At the PBEsol level, the band of the antisymmetric C-H stretch of CH3 bonded to Ga (4 modes per cell) at the reacting site after the step Ga(CH3)3(g) → Ga(CH3)2* + CH3* (at two bonded surface atoms (bare Si and bare Si)) on otherwise hydrogen-terminated Si(110) surface (1.3 nm² supercell) (remark: the product may have lower forms) shows an intensity-weighted harmonic frequency ΣI_iω_i/ΣI_i of 3037 cm⁻¹.
According to PBEsol, the band of the antisymmetric C-H stretch of CH3 bonded to Al (2 modes per cell) at the reacting site before the step O-AlMe(OiPr)* + H2O → O-Al(OH)(OiPr)* + CH4 (earlier: AlMe2(OiPr) monomer binds at O-H and loses Me as CH4) on amorphous InGaZnO4 slab bearing 6.9 OH per square nanometer of surface (1.2 nm² supercell) (remark: such values missed their lab check in r2SCAN+rVV10; one small patch, and a learned potential made the glass) has an intensity-weighted harmonic frequency ΣI_iω_i/ΣI_i of 3032 cm⁻¹.
According to HSE06 at r2SCAN's lattice, the beryllium-nitrogen pair (Be_Ga–N_As) in gallium monoarsenide (charge -1, C3v symmetry, local vibrational mode: the 2nd highest of 4, shared by the defect's N and Be, 2-fold degenerate) has a vibrational wavenumber in the harmonic approximation using a cell with 64 sites and a single k point of 488 cm⁻¹.
At the PBEsol level, the band of the antisymmetric Ti-N stretch of N bonded to Mo and five Ti (mixed with the N-Mo stretch of Mo bonded to Cl, N and two O; the higher in wavenumber of 2 such; one mode per cell) at the reacting site after the step MoO2Cl2 → MoO2Cl* + Cl* on adsorbate-free TiN(100) (1.2 nm² supercell) (remark: such values missed their lab check in r2SCAN+rVV10; the product may have lower forms) shows a vibrational frequency in the harmonic approximation of 634 cm⁻¹.
At the PBEsol at r2SCAN's lattice level, the magnesium-nitrogen pair (Mg_Zr–N_O) in monoclinic zirconium(IV) oxide (space group P21/c) (charge +3, at a 3-fold site of O, C1 symmetry, local vibrational mode: the 3rd highest of 3) (remark: its lab check passed, but had no case like this) shows a vibrational frequency in the harmonic approximation of 837 cm⁻¹.
According to PBEsol, the band of the symmetric Ru-N stretch of N bonded to two C and two Ru (mixed with the Ru-C stretch of CH2 bonded to N and Ru; one mode per cell) at the reacting site after the step NMe2* → MeN=CH2* + H* (earlier: NMe2 is adsorbed alone) on bare Ru(0001) (1.0 nm² cell) (remark: such values missed their lab check in r2SCAN+rVV10; the product may have lower forms) has a vibrational frequency in the harmonic approximation of 443 cm⁻¹.
According to RPBE at r2SCAN's lattice, interstitial H next to interstitial H in zinc-blende CdTe (space group F-43m) (charge 0, D2d symmetry, local vibrational mode: the highest of 5, mainly a stretch of H-H) has a vibrational wavenumber in the harmonic approximation using a cell with 64 sites and a single k point of 4213 cm⁻¹.
According to rev-vdW-DF2, the band of the symmetric Si-C stretch of CH3 bonded to Si (mixed with the symmetric Si-O stretch of O bonded to two Si; one mode per cell) at the reacting site before the step O-SiMe3* + MoO2Cl2 → O-MoO2Cl* + SiMe3Cl (earlier: SiMe3(NMe2) binds at O-H and loses NMe2 as HNMe2) on α-cristobalite SiO2(101) surface with 4.9 single silanol groups per nm² (1.6 nm² supercell) (remark: such values missed their lab check in r2SCAN+rVV10; less sure, as it couples to atoms that were held) has a vibrational frequency in the harmonic approximation of 579 cm⁻¹.
According to RPBE at r2SCAN's lattice, the oxygen-fluorine pair (O_F–F_i) in calcium difluoride (space group Fm-3m) (charge -1, C3v symmetry, local vibrational mode: the 2nd highest of 3, 2-fold degenerate) (remark: may lie within the host's longitudinal optical band) has a vibrational frequency in the harmonic approximation of 463 cm⁻¹.
According to PBEsol at r2SCAN's lattice, the zinc-hydrogen pair (Zn_Cu–H_i) in cuprite red copper oxide (charge 0, C1 but nearly Cs symmetry, local vibrational mode: the highest of 3, mainly a stretch of Zn-H) (remark: the structure may be metastable in r2SCAN) has a vibrational frequency in the harmonic approximation of 1437 cm⁻¹.
At the r2SCAN+rVV10 level, the band of the Ge-B stretch of BH2 bonded to two Ge (mixed with the skeletal bend at GeH bonded to B and two Ge; the higher in wavenumber of 2 such; one mode per cell) at the reacting site after the step BH3(g) → BH2* + H* (at the two atoms of one dimer (bare Ge and bare Ge)) on clean Ge(001)-2×1 (2.6 nm² cell) (remark: other bonds also changed, which the equation doesn't show; the product may have lower forms) shows a vibrational frequency in the harmonic approximation of 587 cm⁻¹ and an ω_harm (D in place of H) of 496 cm⁻¹.
At the r2SCAN+rVV10 level, the band of the Si-Cl stretch of Cl bonded to Si (4 modes per cell) on Si0.5Ge0.5(100)-(2×1), with one Cl on each dimer atom (1.2 nm² cell) (remark: one random arrangement of the alloy) shows an intensity-weighted harmonic frequency ΣI_iω_i/ΣI_i of 567 cm⁻¹.
At the RPBE at r2SCAN's lattice level, the nitrogen-silicon pair (N_O–Si_Y) in C-type yttrium sesquioxide (charge 0, C1 symmetry, local vibrational mode: the 2nd highest of 4, mainly a stretch of O-Si) (remark: its lab check passed, but had no case like this) shows a vibrational frequency in the harmonic approximation of 693 cm⁻¹.
At the r2SCAN+rVV10 level, the band of the umbrella of CH3 bonded to N (6 modes per cell) at the reacting site after the step N-H* + Hf(NMe2)4 → N-Hf(NMe2)3* + HNMe2 on β-Si3N4(10-10) surface terminated with 4.5 NH2 and 4.5 NH per nm² (1.3 nm² supercell) (remark: such values missed their lab check in r2SCAN+rVV10; the product may have lower forms) shows an intensity-weighted harmonic frequency ΣI_iω_i/ΣI_i of 1429 cm⁻¹ and an ω_harm (D in place of H) of 1069 cm⁻¹.
At the HSE06 level, the vacancy-hydrogen pair (Va_W–H_i) in 2H-tungsten(IV) sulfide (space group P63/mmc) (2H polytype, at the measured lattice, charge -2, Cs symmetry, local vibrational mode: the 3rd highest of 3, a bend or wag of H across its bond to S) shows a vibrational frequency in the harmonic approximation of 699 cm⁻¹.
According to PBEsol at r2SCAN's lattice, Li on Ga's site next to N on O's site in β-Ga2O3 (space group C2/m) (charge +3, at a 4-fold site of Ga and a 3-fold site of O, C1 symmetry, local vibrational mode: the 2nd highest of 3, mainly a stretch of O-N) (remark: its lab check passed, but had no case like this) has a vibrational frequency in the harmonic approximation of 1258 cm⁻¹.
According to r²SCAN, the carbon-hydrogen pair (C_As–H_i) in aluminium arsenide (charge 0, C3v symmetry, local vibrational mode: the 2nd highest of 9, 2-fold degenerate) has a vibrational frequency in the harmonic approximation of 688 cm⁻¹, a vibrational wavenumber in the harmonic approximation using a cell with 64 sites and a single k point of 699 cm⁻¹, an ω_harm (defect H → D) of 656 cm⁻¹ and an ω_harm (¹²C → ¹³C at the defect's C) of 673 cm⁻¹.
At the r²SCAN level, B on Si's site next to B on Si's site in 4H-SiC (space group P63mc) (4H polytype, charge -1, C1 symmetry, local vibrational mode: the 4th highest of 5, in a phonon gap) (remark: its lab check passed, but had no case like this) shows a vibrational frequency in the harmonic approximation of 675 cm⁻¹ and a harmonic frequency with both ¹¹B atoms of the defect replaced by ¹⁰B of 682 cm⁻¹.
According to r²SCAN, the beryllium-hydrogen pair (Be_Ga–H_i) in CuAu-I ordered GaInAs2 (In and Ga in alternate (001) planes (the real alloy is mostly random), charge 0, Cs symmetry, local vibrational mode: the 2nd highest of 6) (remark: the cell may be too small) has a vibrational frequency in the harmonic approximation of 524 cm⁻¹, a vibrational wavenumber in the harmonic approximation using a cell with 64 sites and a single k point of 532 cm⁻¹ and an ω_harm (defect H → D) of 522 cm⁻¹.
At the rev-vdW-DF2 level, the band of the Hf-O stretch of O bonded to Hf and Mo (mixed with the Mo-O stretch of O bonded to three Hf and Mo; the higher in wavenumber of 2 such; one mode per cell) at the reacting site after the step O-MoO2Cl* + H2O → O-MoO2(OH)* + HCl (earlier: MoO2Cl2 binds at O-H and loses Cl as HCl) on (-111) facet of monoclinic HfO2 hydroxylated to 2.3 terminal and 2.3 bridging OH sites per nm² (1.3 nm² supercell) (remark: such values missed their lab check in r2SCAN+rVV10; the product may have lower forms) shows a vibrational frequency in the harmonic approximation of 483 cm⁻¹.
According to HSE06 at r2SCAN's lattice, B on Ga's site next to Mn on Ga's site in wurtzite GaN (space group P63mc) (charge +1, C1 symmetry, local vibrational mode: the 2nd highest of 10) (remark: may lie within the host's longitudinal optical band) has a vibrational frequency in the harmonic approximation of 769 cm⁻¹.
According to r2SCAN+rVV10, a gain peak (mostly the symmetric stretch of H bonded to Mo and Si) in the infrared difference spectrum (after less before, reacting groups only, field normal to the surface, 20 cm-1 line width) of the step SiH3(NiPr2) → SiH3* + NiPr2* on bare Mo(110) surface (1.1 nm² supercell) (remark: such values missed their lab check in r2SCAN+rVV10; the product may have lower forms) has a vibrational frequency in the harmonic approximation of 1530 cm⁻¹.
According to HSE06 at r2SCAN's lattice, the phosphorus-hydrogen pair (P_In–H_i) in indium monophosphide (charge +1, C3v symmetry, local vibrational mode: the 3rd highest of 9 found about its light atoms, 2-fold degenerate) (remark: further local modes may be missing) has a vibrational wavenumber in the harmonic approximation using a cell with 64 sites and a single k point of 399 cm⁻¹.
According to r2SCAN+rVV10, the band of the wag of BH2 bonded to Si (one mode per cell) at the reacting site after the step BH3(g) → BH2* + H* (at the two atoms of one dimer (bare Si and bare Si)) on clean Si0.25Ge0.75(001)-2×1 (2.5 nm² supercell) (remark: the product may have lower forms) has a vibrational frequency in the harmonic approximation of 856 cm⁻¹ and an ω_harm (D in place of H) of 662 cm⁻¹.
According to rev-vdW-DF2, the band of the C-C stretch of CH3 bonded to C (mixed with the rock of CH3 bonded to C; skeletal bend at S bonded to C and three W; one mode per cell) at the reacting site after the step EtSH → SEt* + H* (EtSH dissociates at a bond to H) on bare W(110) surface (1.1 nm² supercell) (remark: such values missed their lab check in r2SCAN+rVV10; the product may have lower forms) has a vibrational frequency in the harmonic approximation of 1032 cm⁻¹.
According to PBEsol at r2SCAN's lattice, the aluminum-hydrogen pair (Al_Sc–H_i) in C-type scandium sesquioxide (charge +1, C1 symmetry, local vibrational mode: the highest of 3, mainly a stretch of O-H) (remark: rough, as the stretch pulls hard on its neighbours) has a vibrational frequency in the harmonic approximation of 2934 cm⁻¹.
At the r²SCAN level, the phosphorus-titanium pair (P_Si–Ti_Hf) in hafnium(IV) silicate (space group I41/amd) (charge -1, Cs symmetry, local vibrational mode: the only one, mainly a stretch of O-P) (remark: its lab check passed, but had no case like this; may lie within the host's longitudinal optical band) shows a vibrational frequency in the harmonic approximation of 1160 cm⁻¹ and a harmonic LVM frequency with one ¹⁶O located 1.51 Å from the defect P replaced by ¹⁸O of 1130 cm⁻¹.
At the r²SCAN level, the silicon-titanium pair (Si_In–Ti_In) in bixbyite diindium trioxide (charge +2, C1 symmetry, local vibrational mode: the highest of 5 found about its light atoms, mainly a stretch of O-Si) (remark: its lab check passed, but had no case like this) shows a vibrational frequency in the harmonic approximation of 788 cm⁻¹, a wavenumber ν̃ in the harmonic approximation (Si-30 replacing Si-28 on the defect's Si site) of 781 cm⁻¹ and a harmonic LVM frequency with one ¹⁶O located 1.68 Å from the defect Si replaced by ¹⁸O of 763 cm⁻¹.
At the rev-vdW-DF2 level, the band of the in-plane vibration of H bonded to three Rh (the lower in wavenumber of 2 such; one mode per cell) at the reacting site before the step NMe2* + H* → HNMe2 (earlier: HNMe2 dissociates at a bond to H) on bare Rh(111) surface (1.0 nm² supercell) (remark: such values missed their lab check in r2SCAN+rVV10) shows a vibrational frequency in the harmonic approximation of 698 cm⁻¹.
At the rev-vdW-DF2 level, the band of the bend of NH bonded to Al and Hf (mixed with the antisymmetric Hf-N stretch of NH2 bonded to Hf; the lower in wavenumber of 2 such; one mode per cell) at the reacting site after the step N-H* + N-Hf(NH2)3* → (N)2Hf(NH2)2* + NH3 (earlier: HfCl4 binds at N-H and loses Cl as HCl, then NH3 replaces the grafted group's Cl with NH2, releasing HCl (three times)) on AlN(10-10), with one NH2 on each top Al and one H on each top N (0.9 nm² cell) (remark: the product may have lower forms) shows a vibrational frequency in the harmonic approximation of 550 cm⁻¹.
According to PBEsol, the band of the skeletal bend at N bonded to two C and two Cu (mixed with the rock of CH3 bonded to N; the higher in wavenumber of 2 such; one mode per cell) at the reacting site after the step SiMe3(NMe2) → SiMe3* + NMe2* on bare Cu(111) surface (0.9 nm² supercell) (remark: such values missed their lab check in r2SCAN+rVV10; the product may have lower forms) has a vibrational frequency in the harmonic approximation of 476 cm⁻¹.
According to RPBE at r2SCAN's lattice, the aluminum-boron pair (Al_Mg–B_Mg) in magnesium monoxide (charge +2, Cs symmetry, local vibrational mode: the 3rd highest of 4, mostly of atoms other than the defect's B and Al) (remark: its lab check passed, but had no case like this) has a vibrational wavenumber in the harmonic approximation using a cell with 78 sites and a single k point of 840 cm⁻¹.